DFT results

Formula & Symmetry & Theory & Result \\
\hline
SnZn$_{3}$Au$_{4}$La$_{2}$ & P$\bar{4}$m2 & DFT-r2SCAN & bulk modulus K 94 GPa \\
TlBa2LaCu2O7 & Pmm2 & DFT-r2SCAN & electron effective mass for density of states calculations 2.3 mₑ; N$_{c}$ at 300 K 9e+19 cm⁻³; energy separation to the next conduction band of the same spin 0.00 eV; effective mass (holes) 0.60 mₑ; DOS effective mass m*$_{DOS}$ (holes) 3.1 mₑ; effective density of states for holes at T = 300 K 1.3e+20 cm⁻³ \\
Al$_{2}$CaS$_{4}$ & Pnma & DFT-r2SCAN & bulk modulus B 60.8 GPa \\
Ta2W2O11 & C2 & DFT-r2SCAN & electron effective mass m* 2.40 mₑ \\